{"formula": "amorphous multicomponent oxide with In, Ga and Zn cations in a mole ratio of 1:3:6", "case": "H on metal at an O vacancy holding one H (charge -1; with two electrons trapped on metals)", "xc": "HSE06 on r2SCAN geometries", "remark": "such values missed their lab check, which had only other elements; a learned potential made the glass; some sites may ionize in a larger cell; some sites aren't minima in HSE06; some sites include a lasting rearrangement of the glass; most sites are probably less stable than at charge +1", "size of the quadrupole coupling C_Q of ²H (mean over 12 sites) [MHz]": 0.068, "size of the quadrupole coupling C_Q of ²H (lowest of 12 sites) [MHz]": 0.030, "size of the quadrupole coupling C_Q of ²H (highest of 12 sites) [MHz]": 0.098, "scatter (1σ) of the size of the quadrupole coupling C_Q of ²H (over 12 sites) [MHz]": 0.019, "size of the quadrupole coupling C_Q of ²H (mean over the 4 sites where it's bonded to 1 Ga and 1 Zn) [MHz]": 0.078, "size of the quadrupole coupling C_Q of ²H (mean over the 3 sites where it's bonded to 1 In and 1 Zn) [MHz]": 0.067}
{"formula": "amorphous multicomponent oxide with In, Ga and Zn cations in a mole ratio of 5:1:3", "case": "H on metal at interstitial H (charge -1)", "xc": "HSE06 on r2SCAN geometries", "remark": "such values missed their lab check, which had only other elements; a learned potential made the glass; some sites include a lasting rearrangement of the glass; most sites probably have a lower form", "size of the quadrupole coupling C_Q of ²H (mean over 16 sites) [MHz]": 0.053, "size of the quadrupole coupling C_Q of ²H (lowest of 16 sites) [MHz]": 0.023, "size of the quadrupole coupling C_Q of ²H (highest of 16 sites) [MHz]": 0.099, "scatter (1σ) of the size of the quadrupole coupling C_Q of ²H (over 16 sites) [MHz]": 0.023, "size of the quadrupole coupling C_Q of ²H (mean over the 4 sites where it's bonded to 2 In) [MHz]": 0.043, "size of the quadrupole coupling C_Q of ²H (mean over the 5 sites where it's bonded to 1 In and 1 Zn) [MHz]": 0.061}
{"formula": "amorphous multicomponent oxide with In, Ga and Zn cations in a mole ratio of 3:1:2", "case": "H on metal at interstitial H (charge -1)", "xc": "r2SCAN meta-GGA", "remark": "such values missed their lab check, which had only other elements; a learned potential made the glass; some sites aren't minima in HSE06; some sites include a lasting rearrangement of the glass; most sites probably have a lower form", "size of the quadrupole coupling C_Q of ²H (mean over the 8 sites where it's bonded to 1 In and 1 Zn) [MHz]": 0.051}
{"formula": "a-Ga-Zn-O (cation ratio Ga:Zn = 1:2)", "case": "H on metal at an O vacancy holding one H (charge -1; with two electrons trapped on metals)", "xc": "LAK on r2SCAN geometries", "remark": "such values missed their lab check, which had only other elements; a learned potential made the glass; some sites may ionize in a larger cell; some sites include a lasting rearrangement of the glass; most sites are probably less stable than at charge +1", "size of the quadrupole coupling C_Q of ²H (mean over 5 sites) [MHz]": 0.072, "size of the quadrupole coupling C_Q of ²H (lowest of 5 sites) [MHz]": 0.052, "size of the quadrupole coupling C_Q of ²H (highest of 5 sites) [MHz]": 0.092, "scatter (1σ) of the size of the quadrupole coupling C_Q of ²H (over 5 sites) [MHz]": 0.019}
{"formula": "amorphous multicomponent oxide with In, Ga and Zn cations in a mole ratio of 10:1:1", "case": "H on metal at an O vacancy holding two H (charge +2)", "xc": "HSE06 on r2SCAN geometries", "remark": "such values missed their lab check, which had only other elements; a learned potential made the glass", "size of the quadrupole coupling C_Q of ²H (mean over 4 sites) [MHz]": 0.044, "size of the quadrupole coupling C_Q of ²H (lowest of 4 sites) [MHz]": 0.023, "size of the quadrupole coupling C_Q of ²H (highest of 4 sites) [MHz]": 0.068, "scatter (1σ) of the size of the quadrupole coupling C_Q of ²H (over 4 sites) [MHz]": 0.020}
{"formula": "a-In-Zn-O (cation ratio In:Zn = 1:1)", "case": "H on metal at an O vacancy holding one H (charge +1)", "xc": "HSE06 on r2SCAN geometries", "remark": "such values missed their lab check, which had only other elements; a learned potential made the glass; some sites include a lasting rearrangement of the glass", "size of the quadrupole coupling C_Q of ²H (mean over 12 sites) [MHz]": 0.047, "size of the quadrupole coupling C_Q of ²H (lowest of 12 sites) [MHz]": 0.027, "size of the quadrupole coupling C_Q of ²H (highest of 12 sites) [MHz]": 0.073, "scatter (1σ) of the size of the quadrupole coupling C_Q of ²H (over 12 sites) [MHz]": 0.013}
{"formula": "amorphous multicomponent oxide with In, Ga and Zn cations in a mole ratio of 5:1:6", "case": "H on metal at interstitial H (charge -1)", "xc": "HSE06 on r2SCAN geometries", "remark": "such values missed their lab check, which had only other elements; a learned potential made the glass; some sites include a lasting rearrangement of the glass; most sites probably have a lower form", "size of the quadrupole coupling C_Q of ²H (mean over 16 sites) [MHz]": 0.050, "size of the quadrupole coupling C_Q of ²H (lowest of 16 sites) [MHz]": 0.014, "size of the quadrupole coupling C_Q of ²H (highest of 16 sites) [MHz]": 0.076, "scatter (1σ) of the size of the quadrupole coupling C_Q of ²H (over 16 sites) [MHz]": 0.016, "size of the quadrupole coupling C_Q of ²H (mean over the 6 sites where it's bonded to 1 In and 1 Zn) [MHz]": 0.055, "size of the quadrupole coupling C_Q of ²H (mean over the 4 sites where it's bonded to 2 Zn) [MHz]": 0.049}
{"formula": "amorphous In2O3", "case": "H on metal at an O vacancy holding two H (charge +2)", "xc": "HSE06 on r2SCAN geometries", "remark": "such values missed their lab check, which had only other elements; a learned potential made the glass", "size of the quadrupole coupling C_Q of ²H (mean over 4 sites) [MHz]": 0.046, "size of the quadrupole coupling C_Q of ²H (lowest of 4 sites) [MHz]": 0.034, "size of the quadrupole coupling C_Q of ²H (highest of 4 sites) [MHz]": 0.054, "scatter (1σ) of the size of the quadrupole coupling C_Q of ²H (over 4 sites) [MHz]": 0.010}